Simulation summary

MgZn2S2Se (P3m1), neutral V_Mg, calculated in a cell of 24 atoms
functional: DFT (PBEsol)
average outward breathing displacement of the defect's nearest neighbours: -0.124 Å
maximum displacement of a host atom from its unrelaxed position: 0.148 Å

Ba2BiTaO6 (I4/m), neutral V_O (5-fold site), calculated in a cell of 30 atoms
functional: DFT (PBE)
average outward breathing displacement of the defect's nearest neighbours: 0.095 Å
maximum displacement of a host atom from its unrelaxed position: 0.274 Å